According to r²SCAN, the Cuᵢ-Ca_Hf associate in monoclinic hafnium oxide (net charge -1 e) has an atoms-in-molecules (AIM) charge of one oxygen atom 3.9 Å from the defect's center of -1.36 e, an atoms-in-molecules (AIM) charge of one hafnium atom 4.0 Å from the defect's center of 2.64 e and an atoms-in-molecules (AIM) charge of one oxygen atom 5.0 Å from the defect's center of -1.30 e. According to ωB97M-V/C-PCM//B3LYP-D4, the oxidative reaction of CH3C(O)OOH with the Ge–Ge linkage of Ge(GeH₃)(OH)₂–GeH₃ (a molecular model of germanium) in aqueous medium (multistep oxidation in 1 M etchant with 3 extra explicit solvent waters) (remark: this method missed its lab check; B3LYP-D4 and ωB97M-V disagree, so the saddle may be misplaced; probably too high, as this functional overestimates saddles with a long O-O bond; ωB97M-V's barriers for Ge and SiGe are far above those from measured etch rates) has an effective activation Gibbs energy at 25 °C (maximum rise above the lowest preceding minimum, reactants included) of 110.1 kJ mol⁻¹ and a log10 of the Eyring rate constant per bond (s⁻¹) at 25 °C and 1 M etchant of -6.5.